First-principles data

With DFT (r2SCAN), we obtain for MgFe2B6 [Immm, #71] a field gradient Vzz (Mg) of 1.00 ×10²¹ V/m², a field gradient's asymmetry (Mg) of 0.72, a quadrupole coupling size (Mg) of 4.79 MHz, a highest NQR line (Mg) of 1.33 MHz, a field gradient Vzz (Fe) of -5.87 ×10²¹ V/m² and a field gradient's asymmetry (Fe) of 0.60.
Calculations on ScW6Mo5 [Immm, #71] with DFT (r2SCAN) yield an electrons per atom (filled shells, Sc 3d) of 2.1, a band centre from the Fermi level (filled shells, Sc 3d) of -1.83 eV, an electrons per atom (filled shells, W 5d) of 4.9, a band centre from the Fermi level (filled shells, W 5d) of -2.62 eV, an electrons per atom (filled shells, Mo 4d) of 5.2 and a band centre from the Fermi level (filled shells, Mo 4d) of -2.80 eV.
Calculations on Ce7BBr12 [R-3] with r²SCAN+U yield a magnetic moment of 0.0 μB/atom.
With DFT (r2SCAN), we obtain for YScOSe2 [P4/nmm, #129] an electron density of states mass of 0.88 m_e, an effective density of conduction states at 300 K of 2.1e+19 per cm³, a distance to the next conduction band of 0.43 eV, a hole mass of 0.96 m_e, a hole density of states mass of 5.3 m_e and an effective density of valence states at 300 K of 3.1e+20 per cm³.